cassiterite (tin dioxide), biaxially strained by +1.5% in the (001) plane by revPBE+D3(BJ) (remark: doubtful: the gap is so narrow that the bands may be inverted) => CBM effective mass 0.13 m_e [measured: unstrained SnO2 (P42/mnm): electron mass = 0.3 m_e (density-of-states)]
ordered Mg0.75Zn0.25O (Pm-3m), biaxially strained by -3% in the (001) plane by LDA (VWN) => CBM effective mass 0.29 m_e
CoPZr (F-43m) by DFT-PBEsol (remark: doubtful) => CBM effective mass 2.57 m_e
zinc blende gallium phosphide (F-43m), biaxially strained by -0.75% in the (001) plane by DFT-PBEsol => CBM effective mass 0.31 m_e [measured: GaP (F-43m): electron mass = 0.25 m_e (n-type, cyclotron mass, B along [100], pulsed-field cyclotron resonance)]